Computed values

Crystal & Theory & Remark & log10 of the permeation rate per pore in s⁻¹ from the gas at 1 bar and 25 °C & log10 of the permeation rate per pore in s⁻¹ from the gas at 1 bar and 400 °C \\
\hline
one Ne atom on free-standing pristine monolayer 1H-MoSe2 & transition-state theory on rev-vdW-DF2 on r2SCAN+rVV10 geometries & not checked against measurements; rough, by a factor of ten or more; no tunnelling & -110.0 & -45.4 \\